Computed values

- Ni$_5$GeSi in P4/mmm, tetragonal, Bi dopant on a Ge site, 1 of 4 replaced: optB88-vdW density of states N(E) averaged over approximately E$_F$ ± 0.4 eV 0.405 states/eV per atom
- TaV$_2$Ru in F-43m, cubic: DFT-PBEsol density of states N(E) averaged over approximately E$_F$ ± 0.4 eV 0.744 states/eV per atom